Within DFT (PBEsol), the (001) surface of Sc2TiO5 [Cmcm] (15.0 Å film) is found to have a conduction band minimum below the vacuum level of 4.22 eV.

A neutral native Y interstitial in Y3PtAuAgIn3 [P3, #143] (27-atom cell) was studied in DFT (LDA), where its DOS near EF (about ±0.4 eV) equals 0.471 states/eV per atom.

Within vdW-DF2, a neutral H interstitial in Pt2NiCuAl2 [R3m] (24-atom cell) is found to have a DOS near EF (about ±0.4 eV) of 0.509 states/eV per atom.

Within hybrid DFT (HSE06), the (010) surface of Sc3SiTe2 [C2/m] (18.0 Å film) is found to have a DOS near EF (about ±0.2 eV) of 0.349 states/eV per atom.

Within PET-MAD-S 1.6 (machine-learned potential), Sr2Sc2Bi2S [I4/mmm, #139] is found to have a bulk elastic modulus of 43 GPa.

Within hybrid DFT (HSE06), the (110) surface of CdSe [P42/mnm] (7.9 Å film) is found to have a computed lowest direct band-gap energy E_dir of 2.400 eV. As measured, bulk CdSe (P63mc) has a band gap of 1.74 eV (300 K).

Within rev-vdW-DF2, Ir substituting for Nb in Ba2LaNbO6 [C2/m, #12] (1 in 4) (remark: doubtful: differences from other cells or methods may come from unequal k-meshes, smearings or other settings) is found to have a largest local magnetic moment (spin contribution) of 1.120 μB.

Ca2Ru2O7 [I4_1/amd, #141] was studied in DFT (r2SCAN), where its DOS near EF (about ±0.4 eV) equals 0.655 states/eV per atom.